DFT results

Crystal  Symmetry  System  Method  Average bond length from Hf to its 8 closest atoms [Å]  Average bond length from Ti to its 8 closest atoms [Å]
ordered Hf0.5Ti0.5GeO4  No. 13  2/2 superlattice  r2SCAN  2.174  2.117